First-principles data

When layered hexagonal AlN alloyed with In and Lu (4.17% and 4.17% of the cation sublattice, respectively), flat layers imposed (stress-free, one quasi-random Al44In2Lu2N48 cell) is calculated with DFT-PBEsol (remark: not checked against measurements), the relative energy with respect to the wurtzite phase is 197.5 meV per formula unit.

We ran HSE06 ΔSCF on r²SCAN+rVV10 geometries on a surface O atom (bonded to 2 Al, and to Ga of the adsorbate; level with the adsorbate-free surface's top heavy atom) beside intact adsorbed GaMe3 on clean surface of Al2O3 in the amorphous phase (coverage 0.90 per nm²) (remark: its lab check passed, but had no case like this; one small patch, and a learned potential made the glass; partly dissociated, with a bond stretched by over 18%; at best metastable, as a reacted form is lower) and found that its binding energy E_b of the oxygen 1s level with respect to the vacuum level of the surface without adsorbates (calibrated to one measured line) is 536.44 eV and its O 1s BE shift from the substrate signal is -0.39 eV.

When Ir(acac)3 + O → Ir(CH3C(O)CHC(CH2)O)(acac)2 + OH (reactants and products adsorbed on Ir(100)) (acac: acetylacetonate) is calculated with optB88-vdW//rev-vdW-DF2 (remark: this method puts whole depositions too far uphill), the Δ_rE for separately adsorbed species is -1.54 eV.

We ran r²SCAN+rVV10 on the reaction TiCl4 → TiCl3* + Cl* (dissociative adsorption) on bare ZrO2(-111) in the monoclinic phase (1.33 nm² cell) and found that its TS bond length of the new Ti-O bond is 1.78 Å, its TS bond length of the new Cl-Zr bond is 2.51 Å and its TS bond length of the scissile Ti-Cl bond is 3.58 Å.

We ran PBEsol ΔSCF on r²SCAN+rVV10 geometries on a Si atom (bonded to 2 H and 2 I) of intact adsorbed SiH2I2 on bare, unpassivated (10-10) GaN (coverage 1.01 per nm²) (remark: its lab check passed, but had no case like this; at best metastable, as a reacted form is lower; less sure, as electrons probably drifted into a level that the hole pulls down) and found that its binding energy E_b of the silicon 2p3/2 level with respect to the vacuum level of the surface without adsorbates (calibrated to one measured line) is 107.38 eV.

We ran r²SCAN on r²SCAN+rVV10 geometries on a C atom (bonded to 3 H and N; one of 8 alike) of intact adsorbed Hf(NMe2)4 on AlN(0001) with 75% OH and 25% H2O on the top-layer Al sites (coverage 1.00 per nm²) (remark: the slab has an unscreened polarization field; the surface is metastable, as it has a lower form; at best metastable, as a reacted form is lower) and found that its initial-state Bader charge of C (no core hole) is 0.37 e, its q_Bader(C) with the core hole (hole charge included) is -0.77 e, its increase in the adsorbate's Bader electron population with the core hole (an overestimate of the charge transfer) is 0.09 and its range of initial-state C 1s core-level shifts among like atoms (max − min) is 0.48 eV.

When Be-Zr codoped zincblende AlN with 25% and 25% of the cations replaced, respectively (stress-free, one quasi-random Al24Be12Zr12N48 cell) is calculated with r²SCAN+rVV10 (remark: not checked against measurements), the lattice parameter a is 4.440 Å.

When a Mg_B-Mg_B pair in c-boron nitride (charge 0, spin 1, about C2v symmetry, nucleus: Mg with 4 N at 1.81 to 1.86 Å, part of the defect, 1.86 Å from the atom with the most spin, mean of 2 alike) is calculated with DD-PBE0 on HSE06 geometries (remark: probably depends on the cell's size), the e²qQ/h for ²⁵Mg is 13.5 MHz and the Voronoi atomic spin population ρ is 0.026 electrons.

When Pd on Ge's site in diamond-cubic Ge (space group Fd-3m) (net spin 1 μB at charge +1 and 0 μB at charge 0) is calculated with DFT-HSE06 (remark: the spin is unsure; such barriers missed their lab check, and real ones can be far lower), the nonradiative electron capture barrier in the Marcus approximation, charge state +1 before capture is 1.04 eV, the height of the crossing point above the initial-state minimum in the configuration coordinate diagram, hole capture at q = 0 is 0.01 eV and the non-radiative hole-capture barrier by Marcus theory, starting from charge state 0 is 0.01 eV.

We ran LAK on r²SCAN geometries on an O atom (bonded to 2 Ga and 1 Zn; 3.33 Å from the defect) at interstitial H (charge +1; as a hydroxyl; nearest metals Zn at 2.3 Å, Ga at 2.6 Å, In at 2.6 Å, In at 2.7 Å and Ga at 2.9 Å) in amorphous 2:3:1 indium-gallium-zinc oxide (remark: such values missed their lab check; a learned potential made the glass) and found that its ¹⁷O NMR quadrupolar coupling parameter C_Q is 4.43 MHz.

We ran r²SCAN molecular dynamics on one impact of a neutral 50 eV Ar atom on rearranged form of bare β-Si3N4(0001) (incident along the normal, aimed at a point 0.1 Å from the middle of the widest gap between the top atoms, on a line that passes 0.24 Å from N 1.7 Å below the top and 1.54 Å from Si 1.9 Å below the top, slab at 0 K, depths below the host's highest atom, negative above it) (remark: the slab is thin for this impact; one trajectory, not a mean) and found that its projectile depth after 0.8 fs is -1.67 Å, its projectile depth after 5 fs is -1.02 Å, its projectile depth after 9.2 fs is -0.37 Å, its projectile depth after 13.7 fs is 0.27 Å, its projectile depth after 19.3 fs is 0.90 Å and its projectile depth after 27.8 fs is 1.55 Å.

We ran DFT-HSE06 on an O vacancy with added N near the interface of amorphous Al2O3 on amorphous InGaZn4O7 (1.9 Å into the amorphous Al2O3 from interface 1) (remark: one site in one model) and found that its net spin polarization N↑ − N↓ in charge state +5 is 0.00 Bohr magnetons, its N–O bond length, the shortest bond of the N atom, in charge state +5 is 1.216 Å and its net atomic charge on the N atom from IAO population analysis, charge state +5 is 0.40 e.

When antimony impurity atoms dissolved in TiSi2 (titanium disilicide) (space group Cmcm) (rich limits set by the pure elements or spontaneous vacancies, ignoring other compounds) is calculated with PBEsol on r²SCAN geometries (remark: the same calculation in r2SCAN missed its lab check), the equilibrium activation energy for diffusion by the Si vacancy mechanism, relative to its most stable site (Ti-rich limit) is 0.43 eV and the activation energy for Si-vacancy-mediated diffusion at equilibrium under Si-rich conditions, referenced to the most stable site is 1.44 eV.

When the etch reaction CuCl(s) + en(g) → CuCl(en)(g) (en = ethylenediamine) of bulk CuCl (space group F-43m) is calculated with HSE06-D3(BJ)//r²SCAN+rVV10 (remark: only r2SCAN+rVV10 has a lab check's verdict), the energy of the overall reaction per atom removed is 0.63 eV.

When C on O's site with added H near the interface of amorphous HfO2 on amorphous In3GaZn2O8 (2.5 Å into the amorphous In3GaZn2O8 from interface 1) is calculated with DFT-HSE06 (remark: one site in one model; the passivant doesn't stay bonded at the defect; its depth differs with its charge), the net spin polarization N↑ − N↓ in charge state +4 is 1 Bohr magnetons and the largest atomic Hirshfeld spin population, on In, charge state +4 is 0.23 Bohr magnetons.

When Ti diffusion along the Σ5 (210)[001] symmetric tilt grain boundary in bcc W is calculated with DFT-PBEsol (remark: the same calculation in r2SCAN missed its lab check), the activation energy Q for diffusion parallel to [001], incl. any defect formation is 2.95 eV and the activation energy Q for diffusion parallel to [1-20], incl. any defect formation is 4.05 eV.

When a Bi_Hf center in monoclinic hafnium dioxide (space group P2_1/c) (charge 0, spin 1/2, about C1 symmetry, nucleus: Bi with 7 O at 2.12 to 2.41 Å, part of the defect and with the most spin) is calculated with DD-PBE0 on HSE06 geometries (remark: this charge is never the stable one; the isotropic part lacks core polarization), the Fermi contact hyperfine coupling of ²⁰⁹Bi is 29749 MHz and the b for ²⁰⁹Bi (A∥ = a + 2b) is 26.0 MHz.

When the aqueous conversion of [ReO3(C2H4O2)(OH)] (distorted trigonal bipyramidal, singlet, ligand bound by 1 carboxyl O, protonated at carboxyl O) to [ReO3(C2H3O2)] (trigonal bipyramidal, singlet, ligand bound by 2 carboxyl O) (balanced by liquid water; ligand, in any protonation state: acetate) is calculated with LC-ωPBE-D3(BJ)/SMD//B3LYP-D4 with no outer waters (remark: not checked against measurements), the standard Gibbs energy change (ΔG°, 25 °C) is 10.1 kJ mol⁻¹.

When the sublimation Cd2(C7H14NS2)4(s) → Cd2(C7H14NS2)4(g) (C7H14NS2 has SMILES CC(C)N(C(=S)[S-])C(C)C) (molecular crystal, space group P21/c, 2 formula units per primitive cell) is calculated with rev-vdW-DF2 (remark: this method missed its lab check on differences between like compounds), the zero-point energy difference (gas − solid) is -4.1 kJ mol⁻¹.

When the band of the O-H stretch of hydrogen-bonded OH bonded to two La and Mo (one mode per cell) at the reacting site after the step O-H* + MoO2Cl2 → O-MoO2Cl* + HCl on hydroxyl-terminated hexagonal La2O3(0001) with a surface OH density of 10.0 nm⁻² (1.2 nm² cell) is calculated with rev-vdW-DF2 (remark: not checked against measurements; one of several forms of this termination; the product may have lower forms), the IR intensity per cell from the dynamic dipole normal to the surface is 0.0 km/mol.

We ran ωB97M-V/SMD//B3LYP-D4 on Si–N bond cleavage in the silicon nitride cluster model Si(NH2)(OH)2-NH2 by two HF molecules in aqueous solution (3 further explicit waters, etchant at 1 mol/L, its parts already together, associative path) (remark: this method missed its lab check; ωB97M-V's Si-N barriers are far below those from measured etch rates) and found that its gas-phase electronic contribution to ΔG‡ at 25 °C is 16.9 kJ mol⁻¹, its continuum solvation contribution to ΔG‡ at 25 °C is 35.1 kJ mol⁻¹, its ZPE contribution to ΔG‡ at 25 °C is -9.7 kJ mol⁻¹, its thermal enthalpy part of the Gibbs energy barrier at 25 °C is 2.2 kJ mol⁻¹ and its −TΔ‡S (25 °C) is -4.6 kJ mol⁻¹.

We ran optB88-vdW//rev-vdW-DF2 on the surface reaction of adsorbed Al(CH3)3I with adsorbed Cu, giving adsorbed Al(CH3)2I and Cu(CH3), on the mixed Al/Cu-terminated (101) face of θ-CuAl2 (remark: the same calculation in rev-vdW-DF2 missed its lab check; the saddle is only one stage's, and another may be higher; DFT didn't follow the whole path) and found that its transition-state energy relative to the separately adsorbed reactants is 0.56 eV.

We ran B2GP-PLYP-D3(BJ)//ωB97X-D3(BJ) on the gas-phase dissociative electron attachment e⁻ + Zr(NHMe)(NMe2)3 → Zr(NHMe)(NMe2)2 + NMe2⁻ (remark: not checked against measurements) and found that its thermodynamic energy threshold E_thr at 0 K is 3.37 eV.

We ran RPBE on the Ni vacancy on Al-terminated D513 Ni2Al3(10-11) (ideal cut, lowest-energy termination) (remark: not checked against measurements) and found that its E_f,eff (300 °C, stoichiometric bulk reference) is 0.32 eV.